DFT results

C14 ScRu2; r²SCAN+rVV10; formation energy per atom -0.39 eV/atom